Computed values

crystal, case, theory, remark, result
bare (101) surface of anatase TiO2, "N atom (in C6H14N; bonded to 2 C, and to Ti of the surface) of the adsorbed product of the step SiH3* → SiH2* + H* (earlier: SiH3(NiPr2) dissociates at its bond to NiPr2), coverage = 0.86/nm2", r2SCAN+rVV10, the product may have lower forms, shortest bond length N-C 1.47 Å; longest bond length N-C 1.48 Å; bond length N-Ti (to the surface) 1.88 Å; height above the adsorbate-free surface's top heavy atom 1.4 Å
a-Al2O3 with OH coverage of 7.2 nm⁻², "N atom (bonded to 2 C and Mo) of intact adsorbed Mo(NtBu)2(NMe2)2, coverage = 0.45/nm2", r2SCAN+rVV10, "one small patch, and a learned potential made the glass; the surface is metastable, as it has a lower form; at best metastable, as a reacted form is lower; a bond of the surface opens", shortest bond length N-C 1.45 Å; longest bond length N-C 1.46 Å; bond length N-Mo 1.94 Å; height above the adsorbate-free surface's top heavy atom 0.3 Å
"dimerized Ge(100) (2×1) fully covered by OH/H pairs, one per dimer, with the OH groups in line along one side of the row", "N atom (in C6H18N3Ti; bonded to 2 C and Ti; accepting an H bond from O; one of 3 alike) of the adsorbed product of the step O-H* + Ti(NMe2)4 → O-Ti(NMe2)3* + HNMe2, coverage = 0.78/nm2", r2SCAN+rVV10, the product may have lower forms, shortest bond length N-C 1.45 Å; longest bond length N-C 1.46 Å; bond length N-Ti 1.96 Å; hydrogen-bond length from H to its acceptor (accepted from O) 1.85 Å; height above the adsorbate-free surface's top heavy atom 2.1 Å
bare Co(0001) slab, "N atom (bonded to 3 C; one of 2 alike) of intact adsorbed 1,3-dimethylimidazol-2-ylidene, coverage = 1.19/nm2", r2SCAN+rVV10, -, shortest bond length N-C 1.37 Å; longest bond length N-C 1.44 Å; height above the adsorbate-free surface's top heavy atom 3.2 Å